DFT results

* bare Ru(0001) surface, Cl atom (bonded to 3 Ru of the surface) of the adsorbed product of the step MoCl5 → MoCl4* + Cl*, coverage 0.99 per nm²: r²SCAN on r²SCAN+rVV10 geometries (remark: the product may have lower forms) net Bader charge of the chlorine atom in the ground state -0.47 e, net Bader charge of the core-ionized chlorine atom, core-hole charge included -0.02 e, extra electrons in the adsorbate's Bader volumes with the core hole relative to the ground state (overestimate of charge transfer) 0.64
* 2×1-reconstructed Si(100) slab with both atoms of every dimer singly Cl-terminated, surface Cl atom (bonded to Si; 0.2 Å below the adsorbate-free surface's top heavy atom) beside reacted Zr(NMe2)4 (split into C6H18ClN3Zr (with Cl from the slab, with no bond to the surface) and C2H6N (on Si)), coverage 0.85 per nm²: r²SCAN on r²SCAN+rVV10 geometries (remark: other products may be lower) net Bader charge of the chlorine atom in the ground state -0.74 e, net Bader charge of the core-ionized chlorine atom, core-hole charge included -0.04 e